Computed values

Calculations on an isolated pair of neutral Ta and W atoms (lowest electronic state found, relative to the separate atoms) with scalar-relativistic ωB97M-V (remark: not checked against measurements) yield an interaction energy (0.45 Å apart) of 7146.8 eV, an interaction energy (0.5 Å apart) of 5021.5 eV, an interaction energy (0.6 Å apart) of 2543.3 eV, an interaction energy (0.7 Å apart) of 1362.4 eV, an interaction energy (0.8 Å apart) of 765.4 eV and an interaction energy (0.9 Å apart) of 441.0 eV. Calculations on HF adsorbed on Si(100)-(2×1), with one OH and one H on each dimer, and every OH on the same side of the row (coverage 0.85 per nm², intact) with rev-vdW-DF2//r2SCAN+rVV10 (remark: not checked against measurements) yield an adsorption energy (negative if bound) of -0.70 eV. Calculations on an ordered monolayer of the phosphonic acid C11H23O3P (R-PO(OH)2 → RPO3H* + ½ H2, R = undec-10-enyl) on clean Cu(111) (5.21 molecules/nm², 2 per cell) with optB88-vdW on rev-vdW-DF2 geometries (remark: not checked against measurements) yield a reaction energy per molecule (from the uncoated surface and the gas, negative if favourable) of -2.61 eV. Calculations on Al on the Ti site in antiferrodistortive SrTiO3 (defect charge of -1) with DFT-r2SCAN (remark: such values missed their lab check, which had only other elements) yield an initial-state Sr 3d binding-energy shift from the perfect crystal (one atom 3.3 Å from the defect's centre) of -0.01 eV, an initial-state Sr 3d binding-energy shift from the perfect crystal (mean over 7 atoms 3.4 Å from the defect's centre) of -0.01 eV and an initial-state Ti 2p binding-energy shift from the perfect crystal (mean over 2 atoms 3.8 Å from the defect's centre) of -0.08 eV.